formula; space group; method; result
Cs3Ce2NpTe6; C2/m; r²SCAN+rVV10; "electron density of states mass 14 m_e; effective density of conduction states at 300 K 1.3e+21 per cm³; distance to the next conduction band of its spin 0.00 eV; hole density of states mass 14 m_e; effective density of valence states at 300 K 1.3e+21 per cm³; distance to the next valence band of its spin 0.00 eV"
SrI2·6H2O; P321, trigonal; r²SCAN+rVV10; "electron density of states mass 0.38 m_e; effective density of conduction states at 300 K 6e+18 per cm³; distance to the next conduction band 1.84 eV; hole mass 1.2 m_e; hole density of states mass 6.5 m_e; effective density of valence states at 300 K 4.2e+20 per cm³"
Na2CuP4O12; C2/c, monoclinic; r²SCAN; "electron density of states mass 13 m_e; effective density of conduction states at 300 K 1.2e+21 per cm³; distance to the next conduction band of its spin 0.00 eV; distance to the conduction bottom of the other spin 3.22 eV; hole density of states mass 13 m_e; effective density of valence states at 300 K 1.2e+21 per cm³"
RbSn2(AsO4)3; R-3c, rhombohedral; r²SCAN; "electron density of states mass 0.35 m_e; effective density of conduction states at 300 K 5.1e+18 per cm³; distance to the next conduction band 1.90 eV; hole mass 5.2 m_e; hole density of states mass 4.7 m_e; effective density of valence states at 300 K 2.5e+20 per cm³"
Rb3Mg2USe6; C2/m, monoclinic; r²SCAN+rVV10; "electron density of states mass 8.2 m_e; effective density of conduction states at 300 K 5.9e+20 per cm³; distance to the next conduction band of its spin 0.01 eV; hole density of states mass 22 m_e; effective density of valence states at 300 K 2.7e+21 per cm³; distance to the next valence band of its spin 0.10 eV"
C12H11N3O4; P21, monoclinic; r²SCAN+rVV10; "electron density of states mass 4.9 m_e; effective density of conduction states at 300 K 2.7e+20 per cm³; distance to the next conduction band 0.04 eV; hole mass 24 m_e; hole density of states mass 13 m_e; effective density of valence states at 300 K 1.2e+21 per cm³"
NdOCl; P4/nmm; r²SCAN; "electron density of states mass 0.52 m_e; effective density of conduction states at 300 K 9.5e+18 per cm³; distance to the next conduction band 0.41 eV; hole mass 2.4 m_e; hole density of states mass 13 m_e; effective density of valence states at 300 K 1.2e+21 per cm³"
NaPdSnO4; Imma, orthorhombic; r²SCAN; "electron density of states mass 2.1 m_e; effective density of conduction states at 300 K 7.6e+19 per cm³; distance to the next conduction band of its spin 0.00 eV; hole mass 6.9 m_e; hole density of states mass 7.7 m_e; effective density of valence states at 300 K 5.3e+20 per cm³"
AgMgRhF6; P-31c, trigonal; r²SCAN; "electron density of states mass 16 m_e; effective density of conduction states at 300 K 1.6e+21 per cm³; distance to the next conduction band 0.00 eV; hole mass 5.2 m_e; hole density of states mass 11 m_e; effective density of valence states at 300 K 8.7e+20 per cm³"
C12H12CoN8; P21/c, monoclinic; r²SCAN+rVV10; "electron density of states mass 9.4 m_e; effective density of conduction states at 300 K 7.3e+20 per cm³; distance to the next conduction band of its spin 0.00 eV; hole mass 2.2 m_e; hole density of states mass 3.8 m_e; effective density of valence states at 300 K 1.8e+20 per cm³"
Rb2Co(SO4)2·6H2O Tutton's salt; -; r²SCAN+U; "electron density of states mass 22 m_e; effective density of conduction states at 300 K 2.6e+21 per cm³; distance to the next conduction band of its spin 0.00 eV; distance to the conduction bottom of the other spin 0.94 eV; hole density of states mass 15 m_e; effective density of valence states at 300 K 1.5e+21 per cm³"
Ag3AuS2; I4132, cubic; r²SCAN; "electron density of states mass 0.24 m_e; effective density of conduction states at 300 K 3e+18 per cm³; distance to the next conduction band 0.55 eV; hole mass 0.83 m_e; hole density of states mass 1.2 m_e; effective density of valence states at 300 K 3.5e+19 per cm³"